Calculated properties

Task: estimate the HSE06 ΔSCF on r2SCAN geometries result for an O atom (neighbours Ga at 1.83 Å (which has 4 O), Zn at 2.02 Å (4 O), In at 2.11 Å (5 O); 2.98 Å from the defect) at interstitial H (charge -1; as H on metal; nearest metals Ga at 1.5 Å, Ga at 2.5 Å, Zn at 2.8 Å, Ga at 3.3 Å and Ga at 3.4 Å) in InGaZnO4 in a low-density amorphous state at 5.53 g/cm³ (remark: not checked against measurements; a learned potential made the glass; usually not the lowest form at this charge; includes a lasting rearrangement of the glass; without the cell's charged background, about 0.2 eV higher per unit of positive charge).
Answer: O 1s BE shift vs. mean O BE of the defect-free film -0.04 eV

Q: What does HSEsol give for the (B(Si) + H(i)) complex in low quartz (silicon dioxide) (minimum-energy configuration at every charge state) (remark: the supercell may bias an open shell's anisotropy; not checked against measurements)?
A: The rate of change of the formation energy with equibiaxial tensile strain in (001), charge +1, Fermi level at the top of the valence band is 45 meV/%, the lowest slope of formation energy vs. tensile strain among defect orientations, uniaxial stress along [100], charge +1, Fermi level at the valence band maximum is 10 meV/% and the max ∂E_form/∂ε for [100] uniaxial stress, tension positive, maximum taken over orientations, charge state q = +1, ε_F = VBM is 25 meV/%.

Q: What does B2GP-PLYP-D3(BJ)//ωB97X-D3(BJ) give for the gas-phase dissociative electron attachment e⁻ + guan → (CH3)2NC(N)NCH(CH3)2 + iPr⁻ (parent molecule: the neutral radical of the N,N'-diisopropyl-2-dimethylamidoguanidinato ligand) (remark: not checked against measurements)?
A: The minimum energy thermochemically required for the reaction at 0 K is 3.37 eV.

Q: What does optB88-vdW//r2SCAN+rVV10 give for butylphosphonic acid adsorbed on amorphous WO3 with 4.1 OH per nm² (a model of tungsten's native oxide) (1.46 nm² cell) (remark: not checked against measurements; one patch of a glass that a learned potential made)?
A: The molecular E_ads, negative for exothermic adsorption is -1.75 eV.

Task: estimate the PBEsol ΔSCF on r2SCAN+rVV10 geometries result for a surface Ru atom (bonded to 6 Al and 4 Ru, and to O and Si of the adsorbate; 0.2 Å above the adsorbate-free surface's top heavy atom) beside reacted Si(OEt)4 (split into C6H15O3Si (on Al and Ru) and C2H5O (on Al and Ru)) on bare RuAl(110) (coverage 1.00 per nm²) (remark: its lab check passed, but had no case like this; other products may be lower).
Answer: Ru 3d5/2 relative binding energy (substrate line set to zero) 0.31 eV

Task: estimate the r2SCAN+rVV10 result for a surface Si atom (bonded to 3 Co and 3 Si, and to C of the adsorbate; level with the adsorbate-free surface's top heavy atom) beside reacted AlMe2Cl (split into CH3AlCl (on Co and Si) and CH3 (on Si)) on clean CoSi2(111) with the surface stacking sequence Si/Co/Si (adsorption density 0.91 nm⁻²) (remark: other products may be lower).
Answer: smallest bond length d(Si–Co) 2.32 angstrom, longest Si–Co bond 2.33 angstrom, Si-Si bond length (min) 2.57 angstrom, maximum Si–Si bond length 2.59 angstrom and d(Si–C_ads) 1.89 angstrom

Q: What does ωB97X-D3(BJ) give for gaseous AuBr2⁻ (singlet, anion of: gold dibromide)?
A: The zero-point energy is 0.037 eV.

Q: What does transition-state theory on r2SCAN+rVV10 give for the reaction Ru(dmbd)(CO)3 → C9H9O3Ru* + H* (dissociative adsorption; dmbd = 2,3-dimethylbutadiene) on Ru(0001) surface, no adsorbates or surface termination groups (1.01 nm² supercell) (remark: this method missed its lab check on barriers; a lower path may exist)?
A: The log10(k/s⁻¹) from the adsorbed state at 100 °C is -2.4, the log10(k/s⁻¹) from the adsorbed state at 200 °C is 0.8, the log10(k/s⁻¹) from the adsorbed state at 300 °C is 3.0 and the log10(k/s⁻¹) from the adsorbed state at 400 °C is 4.5.

Q: What does r2SCAN with HSE06 band edges give for interstitial Cr in ZrO2 (P42/nmc) (with the pure elements as reservoirs) (remark: a lower state may be missing; not checked against measurements)?
A: The formation energy for E_F in the middle of the band gap is 0.33 eV and the energetically most favorable charge state, Fermi level halfway between VBM and CBM is 3 e.

Q: What does r2SCAN+rVV10 give for the reaction O-H* + Ru(EtCp)2 → O-Ru(EtCp)* + EtCpH (Ru(EtCp)2 = bis(ethylcyclopentadienyl)ruthenium) at a full inhibitor layer of acetylacetone (enol) (bound by Hacac + OH* → C5H7O2* + H2O; 3.3 per nm²) on a-HfO2 with an OH site density of 6.7 sites/nm² (surface cell area 1.19 nm²) (remark: a surface atom is drawn up, over an unknown barrier; an unconfirmed saddle; one patch of a glass that a learned potential made)?
A: The length of the reacting H–C bond in the transition-state structure is 1.31 angstrom, the length of the reacting Ru–O bond in the transition-state structure is 2.06 angstrom, the length of the reacting O–H bond in the transition-state structure is 1.33 angstrom, the d(Ru–C)_TS, shortest of 5 reacting pairs is 2.20 angstrom and the d(Ru–C)_TS, longest of 5 reacting pairs is 3.26 angstrom.

Task: estimate the r²SCAN result for the (C(O) + C(O)) complex in corundum (aluminium oxide) (charge state -2) (remark: such values missed their lab check, which had only other elements).
Answer: initial-state shift in Al 2p core-electron binding energy (ΔCEBE) from its perfect-crystal value, for a single atom 1.6 Å from the defect center -2.51 eV, initial-state shift in Al 2p core-electron binding energy (ΔCEBE) from its perfect-crystal value, for a single atom 2.2 Å from the defect center -1.81 eV, Al 2p binding energy shift from the defect-free crystal in the initial-state approximation, for one atom 2.3 Å from the defect centre (lower value of 2 site types at this distance) -1.78 eV, Al 2p BE(defective) − BE(pristine), initial state only, single atom, higher-valued of 2 kinds of site at 2.3 Å from the defect centre -1.69 eV, initial-state shift in Al 2p core-electron binding energy (ΔCEBE) from its perfect-crystal value, for a single atom 2.4 Å from the defect center -1.50 eV and initial-state shift in Al 2p core-electron binding energy (ΔCEBE) from its perfect-crystal value, for a single atom 2.6 Å from the defect center -1.45 eV

Q: What does r2SCAN+rVV10 give for Fe_W defect in a free-standing 2H-WS2 monolayer?
A: The ground-state charge for electron chemical potential at midgap is 0.00 e.

Q: What does r²SCAN give for the interface between CsCl-type IrAl(110) and a thin melt-quenched Ta overlayer (layer coverage 26 nm⁻², mean over 2 configurations, surface supercell area 101 Å²) (remark: a learned potential made the layer)?
A: The d_Al-Ta (mean, added atom–substrate bonds) is 2.88 angstrom and the d_Ir-Ta (mean, added atom–substrate bonds) is 2.87 angstrom.

Q: What does r2SCAN+rVV10//rev-vdW-DF2 give for the reaction CH3CH2C(O)CCCHCHC* → CH3CH2C(C)O* + CCHCHC* on Mo(321) (remark: the same calculation in rev-vdW-DF2 missed its lab check)?
A: The energy barrier for the surface reaction from the adsorbed initial state is 0.99 eV.

Q: What does r2SCAN on r2SCAN+rVV10 geometries give for N-doped 180° (100) domain wall (N on the O site) in the polar orthorhombic Pca2_1 phase of HfO2 (3-coordinate O site, defect at (0.25, 0.75, 0.25) of the nonpolar prototype cell, charge state -1, one per 51 Å² of a wall that preserves the tetragonal pattern and polar-layer registry) (remark: not checked against measurements; uncorrected for its images' field, which can attract the wall)?
A: The abs(ΔE) between the two domains is 0.002 eV.

Q: What does ωB97M-V//ωB97X-D3(BJ) give for the gas-phase reaction C6H5NH2 + SiH(NH2)3 → H2 + Si(NH2)3(NHC6H5) (second reactant: a molecular model of a hydride on nitride; surface modeled: silicon nitride)?
A: The Eckart tunneling coefficient of the highest-lying transition state at 100 °C is 4.2, the Eckart tunneling coefficient of the highest-lying transition state at 200 °C is 2.2, the Eckart tunneling coefficient of the highest-lying transition state at 300 °C is 1.7 and the Eckart tunneling coefficient of the highest-lying transition state at 400 °C is 1.4.

Q: What does RPBE//rev-vdW-DF2 give for the step Al(CH3)2(ad) + [Co(tmeda)Cl2](ad) → Al(CH3)2Cl(ad) + [Co(tmeda)Cl](ad) at the Al/Co-terminated (110) face of CoAl (tmeda: tetramethylethylenediamine) (remark: may include the slab's own magnetism; only an estimate, as no saddle converged)?
A: The E_TS − E_IS, with the reactants adsorbed separately as the initial state is 0.52 eV.

Q: What does PBEsol give for wurtzite Al0.67Sc0.33N with La on 8.33% of the cation sites ((0001) film at +3% biaxial strain, one quasi-random Al28Sc16La4N48 cell) (remark: the same calculation in r2SCAN+rVV10 missed its lab check)?
A: The square of the thickness-mode electromechanical coupling factor k_t is 31.5 %.

Q: What does ωB97X-D3(BJ) give for gaseous Hf(NMe2)2(OMe)⁻ (singlet, anion of: bis(dimethylamido)(methoxo)hafnium)?
A: The shortest central atom–ligand distance d(Hf–N) is 2.078 angstrom, the max. central atom-ligand distance d(Hf-N) is 2.089 angstrom, the Hf–O separation is 1.957 angstrom, the angle subtended at Hf by two N atoms is 108 °, the smallest N–Hf–O bond angle is 115 ° and the largest N–Hf–O bond angle is 137 °.

Q: What does r²SCAN give for an In atom (bonded to 5 O; to 6 O without the defect; 2.83 Å from the defect) at an O vacancy (charge 0; the missing O was bonded to 4 In; nearest metals In at 1.8 Å, In at 2.0 Å, In at 2.8 Å, In at 2.8 Å and In at 3.7 Å) in In-Zn-O in the amorphous phase (In:Zn at. ratio 5:1) (remark: such values missed their lab check, which had only other elements; a learned potential made the glass; the structure isn't a minimum in HSE06; it may ionize in a larger cell; includes a lasting rearrangement of the glass)?
A: The quadrupole coupling constant C_Q of ¹¹⁵In is 394 MHz and the electric-field-gradient (EFG) asymmetry η is 0.86.

Q: What does PBEsol ΔSCF on r2SCAN+rVV10 geometries give for a C atom (bonded to 3 H and N; one of 6 alike) of intact adsorbed Al(NMe2)3 on adsorbate-free Si(100) with buckled Si-Si dimers in a p(2×2) arrangement (adsorption density 0.85 nm⁻²) (remark: not checked against measurements)?
A: The C 1s CLS (reference: C bonded to 3 H and N in gas-phase Al(N(CH3)2)3) is -0.29 eV.

Q: What does HSE06 on r2SCAN+rVV10 geometries give for ML SnSe (structure type: SnS) (at +2% strain along the zigzag axis with the other axis held, uniform polarization reversal at fixed lattice) (remark: not checked against measurements; not at this method's own saddle)?
A: The switching energy barrier is 55.84 meV per 4-atom cell.

Task: estimate the r2SCAN+rVV10 result for one Ag atom on free-standing monolayer h-BN with a four-atom hole (one B and its three neighbours) (at its deepest site).
Answer: out-of-plane distance from the center plane of the sheet 0.01 angstrom, Q_B(Ag) 0.08 e, Hirshfeld spin population of Ag, N↑ − N↓ 0.14 Bohr magnetons, net spin moment 1 Bohr magnetons and shortest Ag-B distance 2.21 angstrom

Q: What does ωB97M-V//r2SCAN+rVV10 with a CCSD(T) cluster correction give for the reaction Si2H6(g) + H* → SiH3* + SiH4(g) (exchange with a surface group; the molecule's Si atom gives one of its own H atoms to the leaving group, and takes the surface's) at a surface Ge atom next to Si on H/Si(001)-(2×1) (2.36 nm² supercell) (remark: not checked against measurements; a higher saddle may lie on the way)?
A: The ΔE‡ (from the adsorbed state) is 2.09 eV, the energy of the transition state above the separated reactants is 1.60 eV, the reverse barrier height with respect to an intermediate is 2.37 eV and the overall kinetic barrier for reaction and desorption (largest cumulative climb between any state and a later one) is 2.09 eV.